ωB97M-V/SMD//B3LYP-D4 run on second activated complex formed as NH3 splits the tungsten–oxygen bond of WO2(OH)-OWO2OH (a cluster mimicking WO3) in aqueous solution, 3 further explicit waters, etchant at 1 mol/L, a path on which the metal first binds the new group; at this point: W-O breaks finished: partial charge on the central W from IAO population analysis = 2.09 e, partial charge on the leaving oxygen from intrinsic atomic orbital analysis = -0.80 e